compound	space group	functional	result
Ga2Al3AsSb4	Cm	GGA-PBEsol	formation energy -0.1 eV per atom
delafossite ScAgO2	R-3m, rhombohedral	SevenNet-l3i5 (machine-learned potential)	Voigt–Reuss–Hill shear modulus 32.71 GPa; Young's modulus E in the Hill approximation 90.17 GPa; elastic stiffness constant C11 184.9 GPa; elastic stiffness constant C12 70.13 GPa; elastic stiffness constant C13 81.56 GPa; elastic stiffness constant C33 310.8 GPa